G0W0 from r²SCAN + r²SCAN relaxation energies gives C on O's site in β-Ga2O3 [C2/m] (on the 4i site with 3 Ga neighbours at a mean 1.87 Å) (remark: a charge may not be stable; the host's gap may be too narrow; not converged with the cell's size; not checked against measurements) a trap level E_t − E_v (3+/2+) of 1.95 eV, a trap level E_t − E_v (2+/+) of 2.40 eV and a trap level E_t − E_v (+/0) of 2.03 eV. r²SCAN with HSE06 band edges predicts that a Cr dopant on a Cd site in zinc blende cadmium(II) sulfide [F-43m] (remark: less sure for a partly filled d or f shell; this method missed its lab check) has a trap level E_t − E_v (2+/+) of 0.41 eV, a trap depth E_c − E_t (2+/+) of 1.70 eV, a trap level E_t − E_v (+/0) of 1.22 eV and a trap depth E_c − E_t (+/0) of 0.89 eV. Experimentally, CdS (P63mc) has a defect level below the conduction band of 1.5 eV (for Cr, donor, ionization of Cr2+, approximate), a defect level below the conduction band of 1.5 eV (for Cr, donor, Cr2+(d4), approximate value) and a defect level above the valence band of 1.47 eV (for Cr, donor (0/+), substitutional on cation site). DD-r²SCAN gives a Mn dopant on a Si site in 3C-carborundum (in its lowest form at each charge) (remark: not checked against measurements) a trap level E_t − E_v (+/0) of 1.33 eV, a dε(+1/0)/dP, referenced to the VBM of 12 meV/GPa and a shift per unit pressure of the (+1/0) trap depth measured from the conduction band edge, E_C − E_T of -13 meV/GPa. rev-vdW-DF2 gives interstitial W inside the layer in free-standing monolayer WSe2 (2H) under 4% biaxial tension (remark: the same atoms are lower as another defect; such values missed their lab check) a trap level E_t − E_v (0/−) of 1.31 eV, a trap depth E_c − E_t (0/−) of -0.22 eV and a CTL (0/-1) w.r.t. vacuum of -4.11 eV. HSE06 gives Hf_Mo point defect in suspended monolayer 2H-MoSe2 (remark: such values missed their lab check) a trap level E_t − E_v (−/2−) of 1.56 eV, a trap depth E_c − E_t (−/2−) of 0.41 eV and a CTL (-1/-2) w.r.t. vacuum of -4.16 eV. HSE06 gives the nitrogen-on-oxygen substitutional defect in InGaZnO4 (amorphous, low density, 5.24 g/cm³) (at an O site originally bonded to Ga at 1.80 Å, Ga at 1.87 Å, Zn at 1.95 Å) (remark: a learned potential made the glass; not checked against measurements, and a related check on crystals missed; one site in one model) a trap level E_t − E_v (+/−) of 1.36 eV. r²SCAN with HSE06 band edges predicts that a Sn dopant on a Pb site in antiferroelectric lead zirconium oxide (on the 4g site with 4 O neighbours at a mean 2.50 Å) (remark: a charge may not be stable; the carriers may be the host's own; the host's gap is unsure; the carriers probably lie mostly on the host's atoms) has a trap level E_t − E_v (0/2−) of 3.72 eV and a trap depth E_c − E_t (0/2−) of 0.13 eV. r²SCAN+rVV10 with HSE06 band edges + a hydrogenic model with r²SCAN's band mass predicts that Mg on As's site in As2Se3 [C2/m] (on the 4i site with 6 Se neighbours at a mean 2.68 Å) (remark: this method missed its lab check) has a trap level E_t − E_v (0/−) of 0.00 eV and a trap depth E_c − E_t (0/−) of 1.06 eV. HSE06 on r²SCAN geometries gives an extra Cu atom in amorphous Na2Si2O5 (mean over cells' lowest sites) (remark: not checked against measurements; a learned potential made the glass) a trap level E_t − E_v (2+/+) of 1.84 eV and a trap level E_t − E_v (+/−) of 4.35 eV. HSE06 gives Ta on Si's site in beta-Si3N4 [P63/m] (net spin 0 μB at charge +1 and 1 μB at charge 0) a trap level E_t − E_v (+/0) of 3.07 eV and a trap depth E_c − E_t (+/0) of 2.69 eV. HISS gives Sb on Si's site next to interstitial N in diamond cubic Si [Fd-3m] (net spin 1 μB at charge +1 and 0 μB at charge 0) (remark: this method missed its lab check) a trap level E_t − E_v (+/0) of 0.60 eV and a trap depth E_c − E_t (+/0) of 0.82 eV. HSE06 predicts that N_Zr in freestanding 1L ZrNCl (β phase) (remark: the defect holds the carrier little better than the perfect sheet does; such values missed their lab check) has a trap level E_t − E_v (2+/+) of -0.39 eV, a trap depth E_c − E_t (2+/+) of 3.28 eV and a CTL (+2/+1) w.r.t. vacuum of -7.81 eV.